[RPBE on r2SCAN+rVV10 geometries] a shorted capacitor of tetragonal (P4mm) PbZr0.5Ti0.5O3 (001) between Co-ended CoAl(001) electrodes, 16 cation planes thick, ending in (Zr,Ti)O2 below and PbO above, ordered alloy, CsCl-type CoAl strained to fit the film, abrupt single-domain model (remark: not checked against measurements; sensitive to spin; a band edge may be pinned at the Fermi level; a band edge is near the Fermi level in r2SCAN+rVV10, so carriers may spill into the film): difference between the polarities in the two interfaces' mean electron barrier (polarized up minus down) = 0.06 eV
[RPBE on r2SCAN+rVV10 geometries] a shorted capacitor of polar (Pca21) Hf0.5Zr0.5O2 (111) between Pt(111) electrodes, 6 cation planes thick, ordered alloy, fcc Pt strained to fit the film, abrupt single-domain model, polarization counted from cubic fluorite, with 1 O removed for each outermost cation at its top interface (remark: not checked against measurements; an electrode reconstructed): difference between the polarities in the two interfaces' mean electron barrier (polarized up minus down) = -0.28 eV, energy difference between the polarities (polarized up minus down) = 0.53 J/m²